{"compound": "diamond cubic elemental silicon", "system": "complex of a F interstitial and a single vacancy, charge +1, Cs symmetry", "method": "HSE06 at r2SCAN's lattice", "remark": "the structure may be metastable in r2SCAN", "F-Si bond distance at the defect in the 64-site cell with one k-point [angstrom]": 1.653}